Simulation summary

[r²SCAN] non-crystalline Al0.55Si0.37Ti0.08O1.725 (remark: a learned potential made the glass): εs = 7.180
[r2SCAN+rVV10] amorphous Sn-In-Si-O (cation ratio Sn:In:Si = 40:36:24) (remark: a learned potential made the glass): harmonic specific heat at 500 K = 0.491 J g⁻¹ K⁻¹, harmonic specific heat at 600 K = 0.511 J g⁻¹ K⁻¹
[r2SCAN+rVV10] amorphous B48N40Si12 at 2.225 g/cm³ (remark: a learned potential made the glass): Young modulus = 171.599 GPa, bond length (mean) = 1.616 Å, E_form = -0.704 eV/atom, pressure = 1.225 GPa
[r2SCAN+rVV10] amorphous Si70Ca24Al6 oxynitride with 68% N (remark: a learned potential made the glass): average BEC of Al = 2.66 e, average BEC of Ca = 2.40 e, average BEC of N = -2.35 e, average BEC of O = -2.01 e, average BEC of Si = 3.08 e